First-principles data

Task: estimate the LAK on r2SCAN geometries result for an In atom (with a share of the trapped electrons; neighbours O at 2.14, 2.29 and 2.37 Å; H at 2.16 Å; nearest metal In at 2.96 Å; 1.62 Å from the defect) at an O vacancy holding one H (charge -1; as H on metal; the missing O was bonded to 3 In; nearest metals In at 1.6 Å, In at 2.1 Å, In at 2.2 Å, Ga at 2.9 Å and Ga at 3.5 Å) in InGaZnO$_{4}$ quenched into the amorphous state at 3 K ps⁻¹ (remark: such values missed their lab check, which had only other elements; a learned potential made the glass; metals trap two of the electrons, and in HSE06 such forms are almost never as stable as charge +1).
Answer: ¹¹⁵In C_Q -419 MHz and quadrupolar asymmetry 0.36